Computed values

gaseous TaBr5, 10 Pa in N2 carrier gas at 100 Pa by PBE0-D3(BJ) (remark: not checked against measurements) → log10 of the thermodynamic equilibrium fraction of formula units found as monomers at T = 100 °C 0.0, log10 of the thermodynamic equilibrium fraction of formula units found as monomers at T = 200 °C 0.0, log10 of the thermodynamic equilibrium fraction of formula units found as monomers at T = 300 °C 0.0, log10 of the thermodynamic equilibrium fraction of formula units found as monomers at T = 400 °C 0.0
gaseous TiI4, 10 Pa in 100 Pa of N2 by ωB97M-V//PBE0-D3(BJ) (remark: not checked against measurements) → log10 of the thermodynamic equilibrium fraction of formula units found as monomers at T = 100 °C 0.0, log10 of the thermodynamic equilibrium fraction of formula units found as monomers at T = 200 °C 0.0, log10 of the thermodynamic equilibrium fraction of formula units found as monomers at T = 300 °C 0.0, log10 of the thermodynamic equilibrium fraction of formula units found as monomers at T = 400 °C 0.0